First-principles data

MoO2S [Amm2] by r2SCAN+D4, averaged at 300 K -> direction-averaged hole mass 1.42 m_0
ZnGeAsP [Pmc2_1] by a calculation of effective masses (r2SCAN on HSE06's structure, without spin-orbit coupling) -> direction-averaged hole mass 0.35 m_0, m*_DOS,e 0.37 m_0, effective electron mass mn* in the direction of lowest mass 0.12 m_0, electron effective mass in the heaviest direction 0.41 m_0, vertical energy gap from the conduction band edge to the next band up 0.34 eV, DOS effective mass md* for holes 0.50 m_0
half-Heusler lithium zinc phosphide by r2SCAN, averaged at 300 K -> direction-averaged hole mass 0.38 m_0
NaPbLaSe3 [Cmcm] by a calculation of effective masses (r2SCAN on HSE06's structure, without spin-orbit coupling) -> direction-averaged hole mass 0.24 m_0, m*_DOS,e 1.20 m_0, effective electron mass mn* in the direction of lowest mass 0.14 m_0, vertical energy gap from the conduction band edge to the next band up 0.00 eV, DOS effective mass md* for holes 1.22 m_0, hole effective mass in the lightest direction 0.16 m_0
La2MnCrO6 [C2/m] by r2SCAN, averaged at 300 K -> direction-averaged hole mass 1.51 m_0
Mg4AlPS4 [I-4] by r2SCAN, averaged at 300 K -> direction-averaged hole mass 7.33 m_0
reidite-type hafnium(IV) silicate by r2SCAN, averaged at 300 K -> direction-averaged hole mass 2.30 m_0
copper antimony disulphide [Pnma] by a calculation of effective masses (r2SCAN on HSE06+D3's structure, without spin-orbit coupling) -> direction-averaged hole mass 2.19 m_0, m*_DOS,e 1.72 m_0, effective electron mass mn* in the direction of lowest mass 0.38 m_0, electron effective mass in the heaviest direction 0.87 m_0, vertical energy gap from the conduction band edge to the next band up 0.00 eV, DOS effective mass md* for holes 2.45 m_0
K2Mn2SbP [P4mm] by r2SCAN, averaged at 300 K -> direction-averaged hole mass 0.65 m_0
CsSnI2Cl [Pmc2_1] by r2SCAN+rVV10, averaged at 300 K -> direction-averaged hole mass 0.15 m_0
CsCa2V3O10 [P4/mmm] by r2SCAN, averaged at 300 K -> direction-averaged hole mass 3.85 m_0
Na3La3Sn2Se8 [C2] by a calculation of effective masses (r2SCAN on HSE06's structure, without spin-orbit coupling) -> direction-averaged hole mass 0.26 m_0, m*_DOS,e 0.61 m_0, effective electron mass mn* in the direction of lowest mass 0.22 m_0, electron effective mass in the heaviest direction 4.23 m_0, vertical energy gap from the conduction band edge to the next band up 0.17 eV, DOS effective mass md* for holes 0.87 m_0